First-principles data

1. the reaction CHC(O)O* → CC(O)O* + H* on Ir(100): rev-vdW-DF2 (remark: this method missed its lab check) forward activation barrier from the adsorbed reactant 1.05 eV
2. the reaction Ru(PhEt)(chd)* → Ru(chd)* + PhEt* on Ru(10-15) precovered with 1.2 PhEt per nm², 1.69 nm² cell, PhEt: ethylbenzene, chd: 1,3-cyclohexadiene: rev-vdW-DF2 (remark: this method missed its lab check on clean surfaces' barriers; an adsorbate's ring lies on the surface, and has nearly left its metal; the saddle has no imaginary mode on a rigid slab) forward activation barrier from the adsorbed reactant 0.55 eV